Computed values

## near-interface O vacancy with F incorporated in an amorphous Al2O3/bixbyite In2O3(001) stack, distance to interface 1: 0.0 Å, bixbyite In2O3 side
HISS results
remark: one site in one model; not checked against measurements
reaction energy of defect passivation against F2 molecules, with EF half the band gap below the conduction band edge of bixbyite-structured In2O3 (negative for an exothermic reaction): -4.95 eV
passivation reaction energy (negative if exothermic) from HF, releasing 1/2 H2 (Fermi level at mid-gap of bixbyite In2O3): -1.91 eV

## Si dangling bond (backed by two Si and one O) with added F near the interface of HfO2/SiO2 on Si(001), 0.6 Å inside the Si from interface 1, where its top (001) surface meets SiO2
HISS results
remark: one site in one model; the site was built around H, so may be tight; a lower structure may be missing; not checked against measurements
passivation energy relative to F2 molecules (negative if exothermic) with the Fermi level at Si midgap: -5.44 eV
defect passivation energy with HF as the reactant and 1/2 H2 as the byproduct (Fermi energy at the center of the silicon bandgap, negative if exothermic): -2.40 eV

## N dangling bond (backed by three Ga) with added F near the interface of Al2O3 on GaN(0001), interface 2 (Al2O3 on N-polar GaN(000-1)), 1.3 Å into the GaN
r²SCAN results
remark: one site in one model; the site was built around H, so may be tight; a lower structure may be missing; the passivant doesn't stay bonded at the defect; the defect moves or rebonds away from this site; not checked against measurements
passivation reaction energy relative to F2 molecules, with the Fermi level at GaN midgap (negative if exothermic): -1.81 eV
passivation reaction energy (negative if exothermic) from HF, releasing 1/2 H2 (Fermi level at mid-gap of GaN): 1.01 eV

## C_O with added F near the a-Al2O3/a-InGaZnO4 interface, in the amorphous InGaZnO4, 1.2 Å away from interface 1
HISS results
remark: one site in one model; includes a wider rearrangement of the stack; a nearby site is lower; a lower state of another sort isn't counted; not checked against measurements
passivation reaction energy referenced to F2 molecules, with the Fermi level at mid-gap of amorphous InGaZnO4 (negative = exothermic): -1.90 eV
reaction energy of passivation by HF with release of 1/2 H2, Fermi level at midgap of amorphous InGaZnO4 (negative = exothermic): 1.14 eV

## O vacancy with 2 added F atoms near the amorphous HfO2/amorphous In2O3 interface, in the amorphous In2O3, 6.5 Å away from interface 1
r²SCAN results
remark: one site in one model; a lower structure may be missing; not checked against measurements
passivation reaction energy referenced to F2 molecules, with the Fermi level at mid-gap of amorphous In2O3 (negative = exothermic): -6.17 eV
passivation energy from 2 HF with H2 as by-product, negative when exothermic, Fermi level mid-gap in amorphous In2O3: -0.54 eV

## V_O+2F near the interface of a-SiO2 on a-InGaZnO4 (model 2), in the amorphous SiO2, 5.7 Å away from interface 2
HISS results
remark: one site in one model; not checked against measurements
passivation reaction energy referenced to F2 molecules, with the Fermi level at mid-gap of amorphous InGaZnO4 (negative = exothermic): -8.12 eV
passivation energy from 2 HF with H2 as by-product, negative when exothermic, Fermi level mid-gap in amorphous InGaZnO4: -2.04 eV

## O vacancy with 2 added F atoms near the amorphous HfO2/amorphous InGa3Zn2O8 interface, in the amorphous InGa3Zn2O8, 6.3 Å away from interface 1
r²SCAN results
remark: one site in one model; a nearby site is lower; a lower state of another sort isn't counted; a lower structure may be missing; not checked against measurements
passivation reaction energy referenced to F2 molecules, with the Fermi level at mid-gap of amorphous InGa3Zn2O8 (negative = exothermic): -6.72 eV
passivation energy from 2 HF with H2 as by-product, negative when exothermic, Fermi level mid-gap in amorphous InGa3Zn2O8: -1.09 eV

## •C≡Si3 center with F added close to the interface of SiO2 with (11-20)-oriented 4H-SiC, depth 0.9 Å in 4H-SiC, interface 1
HSE06 results
remark: one site in one model; the site was built around H, so may be tight; a lower structure may be missing; not checked against measurements
reaction energy ΔE for passivation with F2 molecules as the atom reservoir (ΔE < 0 if exothermic, EF at midgap in 4H-SiC): -2.85 eV
passivation reaction energy (negative if exothermic) from HF, releasing 1/2 H2 (Fermi level at mid-gap of 4H-SiC): 0.06 eV

## an O vacancy with added 2 F near the interface of Si4O5N2 on Si(001), 0.3 Å into the amorphous Si4O5N2 from interface 1
HISS results
remark: one site in one model; not checked against measurements
passivation energy relative to F2 molecules (negative if exothermic) with the Fermi level at Si midgap: -8.83 eV
passivation reaction energy (negative if exothermic) from 2 HF, releasing H2 (Fermi level at mid-gap of Si): -2.75 eV

## N vacancy with added 2 F near the interface of Si3N4 on Si(001), at a depth of 0.1 Å in the Si from interface 1
HSE06 results
remark: one site in one model; not checked against measurements
passivation energy relative to F2 molecules (negative if exothermic) with the Fermi level at Si midgap: -9.35 eV
passivation reaction energy (negative if exothermic) from 2 HF, releasing H2 (Fermi level at mid-gap of Si): -3.54 eV

## Ga dangling bond (backed by two As and one O) with added F near the interface of Al2O3 on cation-terminated In0.5Ga0.5As(001), bottom cation-terminated (001) In0.5Ga0.5As/Al2O3 interface #2, site 0.3 Å into In0.5Ga0.5As
r²SCAN results
remark: one site in one model; the site was built around H, so may be tight; a lower structure may be missing; the passivant also bonds to other atoms; not checked against measurements
passivation reaction energy relative to F2 molecules, with the Fermi level at In0.5Ga0.5As midgap (negative if exothermic): -3.96 eV
passivation reaction energy (negative if exothermic) from HF, releasing 1/2 H2 (Fermi level at mid-gap of In0.5Ga0.5As): -1.14 eV

## V_O with added F near the a-HfO2/a-InGaZn4O7 interface, in the amorphous HfO2, 5.4 Å away from interface 1
r²SCAN results
remark: one site in one model; the defect moves or rebonds away from this site; a lower structure may be missing; not checked against measurements
passivation reaction energy referenced to F2 molecules, with the Fermi level at mid-gap of amorphous InGaZn4O7 (negative = exothermic): -2.55 eV
reaction energy of passivation by HF with release of 1/2 H2, Fermi level at midgap of amorphous InGaZn4O7 (negative = exothermic): 0.27 eV

## V_O with added F near the a-Al2O3/a-In3GaZn2O8 interface, in the amorphous Al2O3, 0.4 Å away from interface 2
HSE06 results
remark: one site in one model; a nearby site is lower; a lower state of another sort isn't counted; includes a wider rearrangement of the stack; a lower structure may be missing; not checked against measurements
passivation reaction energy referenced to F2 molecules, with the Fermi level at mid-gap of amorphous In3GaZn2O8 (negative = exothermic): -3.32 eV
reaction energy of passivation by HF with release of 1/2 H2, Fermi level at midgap of amorphous In3GaZn2O8 (negative = exothermic): -0.42 eV

## V_O with added F near the a-HfO2/a-In3GaZn2O8 interface, in the amorphous HfO2, 2.0 Å away from interface 1
r²SCAN results
remark: one site in one model; a lower structure may be missing; not checked against measurements
passivation reaction energy referenced to F2 molecules, with the Fermi level at mid-gap of amorphous In3GaZn2O8 (negative = exothermic): -3.18 eV
reaction energy of passivation by HF with release of 1/2 H2, Fermi level at midgap of amorphous In3GaZn2O8 (negative = exothermic): -0.37 eV

## SiO2 on Si(001) (model 3), Si dangling bond (backed by three Si, a model of the Pb1 centre) with added F near the interface, 1.1 Å into the Si from interface 1
r²SCAN results
remark: one site in one model; the site was built around H, so may be tight; a lower structure may be missing; not checked against measurements
passivation energy relative to F2 molecules (negative if exothermic) with the Fermi level at Si midgap: -4.65 eV
defect passivation energy with HF as the reactant and 1/2 H2 as the byproduct (Fermi energy at the center of the silicon bandgap, negative if exothermic): -1.83 eV

## O vacancy with 2 added F atoms near the amorphous HfO2/amorphous InGaZnO4 interface, in the amorphous InGaZnO4, 6.3 Å away from interface 1
HISS results
remark: one site in one model; a nearby site is lower; a lower state of another sort isn't counted; a lower structure may be missing; not checked against measurements
passivation reaction energy referenced to F2 molecules, with the Fermi level at mid-gap of amorphous InGaZnO4 (negative = exothermic): -5.37 eV
passivation energy from 2 HF with H2 as by-product, negative when exothermic, Fermi level mid-gap in amorphous InGaZnO4: 0.71 eV